Calculated properties

With r2SCAN meta-GGA, we obtain for rhombohedral NaCl<sub>3</sub> (R-3m, rhombohedral) an elastic stiffness coefficient c<sub>11</sub> of 14.79 GPa, an elastic stiffness coefficient c<sub>12</sub> of 10.77 GPa, an elastic stiffness coefficient c<sub>13</sub> of 16.98 GPa, an elastic stiffness coefficient c<sub>33</sub> of 69.49 GPa and an elastic stiffness coefficient c<sub>44</sub> of -0.64 GPa.